DFT results

| compound | symmetry | system | functional | result | lab value |
|---|---|---|---|---|---|
| AgAuSn<sub>3</sub> | C2, No. 5 | +3% uniaxial strain along [100] | r2SCAN meta-GGA | a-axis lattice constant 12.12 Å; b 6.294 Å; c 6.252 Å; density ρ 9.217 g cm⁻³; average nearest-neighbor distance 2.825 Å; minimum first-shell distance around Au 2.799 Å | - |
| Ge<sub>2</sub>MgSnTe<sub>5</sub> | P3m1, No. 156 | -1% uniaxial strain along [0001] | rev-vdW-DF2 | a-axis lattice constant 4.273 Å; c 16.16 Å; density ρ 6.018 g cm⁻³; average nearest-neighbor distance 2.935 Å; minimum first-shell distance around Te 2.830 Å; maximum distance from Te to its first-shell neighbors 3.244 Å | - |
| GaAlN2 | P3m1 | P3m1 order with 33% unlike pairs | DFT (PBEsol) | a-axis lattice constant 3.147 Å; c 15.28 Å; density ρ 4.740 g cm⁻³; average nearest-neighbor distance 1.911 Å | - |
| GaSSeTl | P3m1, No. 156 | +1.5% biaxial strain in the (0001) plane | PBE+D3(BJ) | a-axis lattice constant 3.924 Å; c 15.92 Å; density ρ 6.025 g cm⁻³; average nearest-neighbor distance 2.556 Å; minimum first-shell distance around S 2.450 Å; maximum distance from S to its first-shell neighbors 2.598 Å | - |
| SnGe2Si7 | R3m | - | DFT (PBEsol) | a-axis lattice constant 3.947 Å; c 48.50 Å; density ρ 3.507 g cm⁻³; average nearest-neighbor distance 2.386 Å | - |
| PrMnPb2 | P-62m | - | DFT (PBE) | a-axis lattice constant 12.67 Å; c 4.900 Å | - |
| SnGeSi3 | R3m | +1% biaxial strain in the (0001) plane | DFT (PBEsol) | a-axis lattice constant 4.068 Å; c 49.26 Å; density ρ 3.889 g cm⁻³; average nearest-neighbor distance 2.419 Å; minimum first-shell distance around Sn 2.537 Å; maximum distance from Sn to its first-shell neighbors 2.642 Å | - |
| titanium monosilicide | Cmmm, No. 65 | - | DFT-LDA | a-axis lattice constant 3.587 Å; b 4.087 Å; c 3.766 Å; density ρ 4.569 g cm⁻³; average nearest-neighbor distance 2.600 Å; minimum first-shell distance around Si 2.600 Å | TiSi (orthorhombic, Pnma): density 4.32 g/cm³ (theoretical density) |